Computed values

PBEsol gives a neutral Ge-on-Sn antisite (next to 2 Ge and 2 Sn) in Sn3SiGe4 in Amm2 (32-atom cell) a density of states within about 0.4 eV of the Fermi energy of 0.106 states/eV per atom.
vdW-DF-cx predicts that a neutral B interstitial in TaSnSe2 in P63/mmc (32-atom cell) (remark: doubtful: the cells may differ in a second way, such as a distortion that only some of them made, so their differences needn't come from the stated change) has a density of states within about 0.4 eV of the Fermi energy of 0.240 states/eV per atom.
PBEsol gives ordered Ge<sub>0.5</sub>Si<sub>6.5</sub>C in Cm, monoclinic a density of states within about 0.4 eV of the Fermi energy of 0.135 states/eV per atom.
LDA gives the point defect V<sub>Ti</sub><sup>0</sup> (next to 4 Mo and 10 Ti) in Ti<sub>4</sub>Mo intermetallic in P-1, triclinic (30-atom cell) a density of states within about 0.4 eV of the Fermi energy of 1.417 states/eV per atom.
HSE12+SOC predicts that Pt substituting for Nb in Nb2AlC MAX phase in P63/mmc (1 in 16) has a density of states within about 0.4 eV of the Fermi energy of 0.284 states/eV per atom.
PBEsol gives LaIrSbO in P4/nmm, tetragonal a density of states within about 0.4 eV of the Fermi energy of 0.349 states/eV per atom.
r²SCAN+rVV10 gives the point defect Pd<sub>Cu</sub> (4-fold site) in La<sub>2</sub>Cu<sub>3</sub>AuAs<sub>4</sub> (lanthanum copper gold arsenide) in C222, orthorhombic (1 in 9) a density of states within about 0.4 eV of the Fermi energy of 0.216 states/eV per atom.
WC predicts that ordered Sn<sub>0.1</sub>Ge<sub>0.9</sub> in Cm, monoclinic has a density of states within about 0.4 eV of the Fermi energy of 0.042 states/eV per atom.
rVV10 gives the point defect Bi<sub>Pt</sub> (site 1 of 2) in VPt<sub>3</sub>S<sub>8</sub> (vanadium platinum sulfide) in P-3m1, trigonal (1 in 9) a density of states within about 0.4 eV of the Fermi energy of 0.352 states/eV per atom, a spin polarization ratio near the Fermi energy of 58.65 % and a highest spin moment of any atom of 1.268 μB.
SCAN gives Ge3Si7C2 in P3m1 a density of states within about 0.4 eV of the Fermi energy of 0.081 states/eV per atom.
v2-sregTM gives NbRhPtPd in I-4m2 a density of states within about 0.4 eV of the Fermi energy of 0.684 states/eV per atom.
LDA predicts that the point defect Pb<sub>Sn</sub> (next to 6 Sn) in Ba<sub>3</sub>Sn<sub>8</sub>Bi intermetallic in P3m1, trigonal (12.5% Pb) has a density of states within about 0.4 eV of the Fermi energy of 0.500 states/eV per atom.
HSE06 gives the point defect Al<sub>Sn</sub> (14-fold site) in Nb<sub>4</sub>Sn<sub>3</sub> intermetallic in I4/mmm, tetragonal (1 in 15) a density of states within about 0.4 eV of the Fermi energy of 0.424 states/eV per atom.
HSEsol gives YbNi<sub>2</sub>B<sub>2</sub>C in I4/mmm, tetragonal a density of states within about 0.4 eV of the Fermi energy of 0.232 states/eV per atom.
PBEsol predicts that the point defect V<sub>Sc</sub><sup>0</sup> (site 1 of 3) in Sc<sub>5</sub>N<sub>4</sub> (scandium nitride) in R-3m, rhombohedral (36-atom cell) has a density of states within about 0.4 eV of the Fermi energy of 0.205 states/eV per atom.
PBEsol predicts that the point defect Ir<sub>Co</sub> (site 2 of 2) in Co<sub>3</sub>Pd<sub>5</sub> intermetallic in P4/mmm, tetragonal (16.7% Ir) has a density of states within about 0.4 eV of the Fermi energy of 1.204 states/eV per atom, a spin polarization ratio near the Fermi energy of -50.59 %, a M<sub>tot</sub> per cell of 13.45 μB and a highest spin moment of any atom of 1.991 μB.
PBEsol predicts that ordered Ba<sub>0.5</sub>Ca<sub>0.5</sub>IrO<sub>4</sub> in C2, monoclinic has a density of states within about 0.4 eV of the Fermi energy of 0.597 states/eV per atom, a spin polarization ratio near the Fermi energy of 39.14 % and a highest spin moment of any atom of 0.480 μB.
r²SCAN predicts that CrTi<sub>2</sub>ZrN<sub>4</sub> (chromium titanium zirconium nitride) in I4/mmm, tetragonal has a density of states within about 0.4 eV of the Fermi energy of 0.418 states/eV per atom, a spin polarization ratio near the Fermi energy of 20.00 % and a highest spin moment of any atom of 2.900 μB.
PBEsol predicts that Mo substituting for Ta (15-fold site) in Ta3GaC in Cmcm (1 in 18) has a density of states within about 0.4 eV of the Fermi energy of 0.390 states/eV per atom.
r²SCAN predicts that Ag<sub>5</sub>Al<sub>3</sub> intermetallic in P-4m2, tetragonal has a density of states within about 0.4 eV of the Fermi energy of 0.251 states/eV per atom.
BEEF-vdW gives Ga<sub>2</sub>In<sub>2</sub>B<sub>2</sub>AsSb<sub>5</sub> in Pmm2, orthorhombic a density of states within about 0.4 eV of the Fermi energy of 0.054 states/eV per atom.
r²SCAN gives the point defect Zr<sub>Sc</sub> (next to 3 C) in Sc<sub>8</sub>C<sub>3</sub>O in R-3m, rhombohedral (1 in 16) a density of states within about 0.4 eV of the Fermi energy of 0.603 states/eV per atom.
MS-PBEl gives the point defect Vac<sub>Pt</sub><sup>0</sup> in V<sub>6</sub>PtGa intermetallic in Pm-3, cubic (32-atom cell) a density of states within about 0.4 eV of the Fermi energy of 1.202 states/eV per atom.
rVV10 gives the point defect Cl<sub>S</sub> (site 1 of 2) in 4Hb-TaS<sub>2</sub> (1 in 24) a density of states within about 0.4 eV of the Fermi energy of 0.570 states/eV per atom.